Simulation summary

Compound; Symmetry; Theory; Result
monoclinic TaPr2KO6; C2/m; r²SCAN; "per-atom electron population of the occupied O(2p) states 4.9; occupied O 2p band centre relative to the VBM -1.78 eV"
Sr3Au9Ga2; Immm; r²SCAN; "per-atom electron population of the occupied Au(5d) states 9.8; centre of gravity of the occupied Au 5d states with respect to the Fermi energy -4.50 eV; per-atom electron population of the occupied Ga(4s) states 1.6; centre of gravity of the occupied Ga 4s states with respect to the Fermi energy -6.21 eV; per-atom electron population of the occupied Ga(4p) states 2.5; centre of gravity of the occupied Ga 4p states with respect to the Fermi energy -3.52 eV"